* tungsten (W) [Im$\bar{3}$m], ordered alloy with tellurium at a site fraction x = 1/16 on the tungsten sublattice, neutral W15Te cell of symmetry Pm-3m: r2SCAN mean lattice constant a (of the host's cell) 3.180 Å